First-principles data

Crystal, Case, Functional, Remark, ΔEB(Zn 2p) with respect to the pristine-film Zn average [eV]
a-InGaZnO₄ at a low density of 5.53 g/cm³, "Zn atom (neighbours O at 1.93, 2.02 and 2.06 Å; H at 1.82 Å; nearest metal Ga at 3.10 Å; 1.82 Å from the defect) at an O vacancy holding one H (charge +1; as H on metal; the missing O was bonded to 1 In, 1 Ga and 1 Zn; nearest metals Zn at 1.9 Å, In at 2.1 Å, Ga at 2.7 Å, Zn at 3.4 Å and Zn at 3.4 Å)", LAK ΔSCF on r2SCAN geometries, "not checked against measurements; a learned potential made the glass; includes a lasting rearrangement of the glass; without the cell's charged background, about 0.2 eV higher per unit of positive charge", 0.75